Formula & Space group & Theory & Remark & Result & experimental value \\
\hline
Y$_{3}$Ru$_{2}$Hg & P4/mmm & DFT (r2SCAN) & - & elongation of the equilibrium shape 1; flatness of the equilibrium shape 1.38; share of the equilibrium shape on its main form of face 27 %; mean surface energy of the equilibrium shape 1.291 J/m²; formation energy of a 5 nm particle -0.227 eV per atom; sphericity of the equilibrium shape 0.94 & - \\
Hf$_{3}$ZrN$_{4}$ & Cmmm & DFT (r2SCAN) & - & energy of formation -1.90 eV/atom & - \\
CoIrSb$_{4}$C$_{6}$O$_{6}$F$_{26}$ & P1 & hybrid DFT (HSE06) & - & calculated least direct gap 4.13 eV & - \\
Gd$_{3}$GaO & Pm$\bar{3}$m & DFT (r2SCAN) & - & volume 21.5 Å³/atom & - \\
Lu12Ta3ReO28 & C2 & DFT (r2SCAN) & the magnetic order is undecided & net moment 0.05 μB/atom & - \\
SrPdCu & Pnma & DFT (r2SCAN) & - & volume 21.1 Å³/atom & - \\
yttrium(III) fluoride & P$\bar{3}$c1 & DFT (r2SCAN) & - & density 5.28 g/cm³; energy above competing phases 27 meV/atom; cohesive energy 6.15 eV/atom & YF3 (Pnma): cohesive energy = 6.14 eV per atom (heats of formation); YF3 (orthorhombic YF3 type, Pnma): density = 5.069 g/cm³ (X-ray density, X-ray diffraction) \\
Ti2Cu & I4/mmm & r2SCAN+rVV10 & - & density 5.85 g/cm³; energy above competing phases -20 meV/atom; cohesive energy 4.77 eV/atom; states at Fermi level 0.44 per eV per atom & - \\